DFT results

hexagonal ZnAl intermetallic (P63/mmc)
functional: r2SCAN+rVV10
incompressibility: 92 GPa

Sr5Sn2O9 (P42/mnm), (001) surface
functional: DFT-r2SCAN
γ_surf: 0.79 J m-2

Cd4(BH4)I7 (P3m1)
functional: r2SCAN+rVV10
incompressibility: 17 GPa

Tl2Pb2Se3 (R-3m)
functional: r2SCAN+rVV10
V/N: 30.0 Å³ per atom

monoclinic AgZnF4 (silver zinc fluoride) (P21/c)
functional: DFT-r2SCAN
E_f: -1.93 eV/atom

RbY2Th6Al14Te2 (R-3m)
functional: DFT-r2SCAN
E_f: -0.66 eV/atom

HfAu9 (C2/m)
functional: DFT-r2SCAN
shear modulus G: 29 GPa
elastic modulus (E): 82 GPa

hexagonal Y7Ga16Sb (yttrium gallium antimonide) (P6/mmm), (10-11)-oriented surface
functional: DFT-r2SCAN
γ_surf: 0.97 J m-2

hexagonal La5Ge3 (lanthanum germanide) (P63/mcm), (11-22)-oriented surface
functional: r2SCAN+rVV10
γ_surf: 0.98 J m-2

cubic PtZn3 intermetallic (Pm-3n)
functional: DFT-r2SCAN
crystal density: 11.30 g/cm³
ΔE vs. competing phases: 11 meV/atom
cohesive energy E_c: 2.95 eV/atom
DOS at the Fermi level: 0.20 per eV per atom

SrB2O2S2 (C2/c)
functional: DFT-r2SCAN
crystal density: 2.57 g/cm³
cohesive energy E_c: 5.52 eV/atom

Ge2(CN2)N2 (Pbca)
functional: DFT-r2SCAN
V/N: 14.6 Å³ per atom

(0001)-oriented trigonal Au2C2NV4 surface (P-3m1)
functional: DFT-r2SCAN
work function: 4.50 eV

hexagonal Hf3ZnC2 (hafnium zinc carbide) (P63/mmc)
functional: DFT-r2SCAN
shear modulus G: 104 GPa
elastic modulus (E): 254 GPa

tetragonal AlAs (aluminum arsenide) (P42/mnm)
functional: DFT-r2SCAN
shear modulus G: 30 GPa
elastic modulus (E): 78 GPa
lab value: AlAs (F-43m): shear modulus 44 GPa, Young's modulus 116 GPa

orthorhombic La2FeB10 (lanthanum iron boride) (Pbam), (010)-oriented surface
functional: DFT-r2SCAN
work function: 3.76 eV

orthorhombic Cr2C (chromium carbide) (Pnnm)
functional: DFT-r2SCAN
shear modulus G: 107 GPa
elastic modulus (E): 250 GPa

cubic CrHf2N4 (chromium hafnium nitride) (Fd-3m), neutral N-site vacancy
functional: DFT-r2SCAN
change in net magnetic moment per vacancy: 0.91 μB

hexagonal Y2TaAlC2 (yttrium tantalum aluminum carbide) (P63/mmc)
functional: DFT-r2SCAN
V/N: 17.1 Å³ per atom

monoclinic Bi30GeIn32Te (Cm)
functional: r2SCAN+rVV10
E_f: -0.02 eV/atom

trigonal InSe (indium selenide) (P-3m1)
functional: DFT-r2SCAN
calculated E_gap: 0.83 eV
lab value: InSe (hexagonal): band gap 1.32 eV (30 K)

K3TaTe4 (I-43m)
functional: r2SCAN+rVV10
total magnetic moment per atom: 0.00 μ_B/atom

monoclinic TaMo5N9 (tantalum molybdenum nitride) (Cm), (110)-oriented surface
functional: DFT-r2SCAN
γ_surf: 2.09 J m-2

Y3Pd5 (Cmcm), (112) surface
functional: DFT-r2SCAN
γ_surf: 1.32 J m-2